Simulation summary

compound & case & method & remark & log10(reaction probability per collision from the gas) at 300 °C, site blocking by the layer ignored \\
\hline
surface reaction N$_{2}$H$_{4}$(ads) → 2 NH$_{2}$(ads) on Mo(321) with CH$_{2}$CHCH$_{2}$ preadsorbed at a coverage of 2.7 nm⁻² & 1.11 nm² of surface per periodic cell & harmonic transition-state theory on RPBE//rev-vdW-DF2 & any barrier to entering the layer is left out & -2.4 \\
reaction Mo(N(CH3)2)4* → Mo(CH3NCH2)(N(CH3)2)3* + H* on Si-terminated tetragonal MoSi2(112) precovered with 4.8 H per nm² & 1.65 nm² of surface per periodic cell & harmonic transition-state theory on rev-vdW-DF2 & this method missed its lab check on clean surfaces' barriers; the surface itself rearranges; any barrier to entering the layer is left out; may be too fast, as any rise to the separated fragments isn't counted & 0.0 \\